Calculated properties

With ωB97M-V//r²SCAN+rVV10, we obtain for the reaction N-H* + SiPh(OMe)3 → N-SiPh(OMe)2* + MeOH (first ligand exchange) on β-Si₃N₄(0001) terminated with 6.0 NH₂ and 6.0 NH groups per nm² (in-plane supercell area 1.50 nm²) (remark: r2SCAN+rVV10 missed its lab check on barriers; a higher saddle may lie on the way) an activation barrier (from the adsorbed state) of 1.18 eV, a transition-state energy (relative to the separated reactants) of 0.38 eV, a reverse barrier (from the adsorbed products) of 1.06 eV and an overall barrier (largest rise from any state to a later one, desorption included) of 1.18 eV.